At the MACE-MPA-0 (machine-learned potential) level, AgCu2SbTe4 (space group I-42m) (+1.5% biaxial strain in the (110) plane, other dimensions held) (remark: without LO-TO splitting) shows a highest zone-center phonon frequency of 146 cm-1.

According to rVV10, MgV2Br6 (space group No. 12) (fixed MgV2Cl6 cell) (remark: without LO-TO splitting) has a highest zone-center phonon frequency of 307 cm-1.

According to r2SCAN+D3(BJ), F (space group No. 64) (external pressure of 1 GPa) (remark: without LO-TO splitting) has a highest zone-center phonon frequency of 1019 cm-1.

According to PET-OMat-S (machine-learned potential), ordered Ga0.8Al0.2Sb0.8As0.2 (space group No. 44) (remark: without LO-TO splitting) has a highest zone-center phonon frequency of 329 cm-1.

At the PBEsol level, ZrWAlC (space group No. 164) (remark: without LO-TO splitting) shows a highest zone-center phonon frequency of 618 cm-1.

At the r2SCAN level, CaAuF5 (space group No. 2) (under biaxial strain of +0.5% in the (001) plane) (remark: without LO-TO splitting) shows a highest zone-center phonon frequency of 605 cm-1.

According to PET-OMat-S (machine-learned potential), CsErS2 (space group No. 166) (remark: without LO-TO splitting) has a highest zone-center phonon frequency of 266 cm-1.

At the MACE-MPA-0 (machine-learned potential) level, TiNi2Pb (space group Fm-3m) (remark: without LO-TO splitting) shows a highest zone-center phonon frequency of 154 cm-1.

At the r2SCAN level, CsMgBiBr6 (space group No. 149) (remark: without LO-TO splitting) shows a highest zone-center phonon frequency of 235 cm-1.

According to r2SCAN, CaYCuSe3 (space group Cmcm) (remark: without LO-TO splitting) has a highest zone-center phonon frequency of 219 cm-1.

At the r2SCAN level, ordered Hf0.5Ti0.5GeO4 (space group No. 82) (remark: without LO-TO splitting) shows a highest zone-center phonon frequency of 809 cm-1.

According to PET-MAD-S 1.6 (machine-learned potential), ordered Cd0.25Hg0.75Te (space group No. 160) (external pressure of 0.5 GPa) (remark: without LO-TO splitting) has a highest zone-center phonon frequency of 149 cm-1.